Simulation summary

Compound & Space group & System & Functional & Formation energy per atom [eV atom⁻¹] \\
\hline
LiMgPd & Cmmm, #65 & NSP calculation & DFT (r2SCAN) & -0.47 \\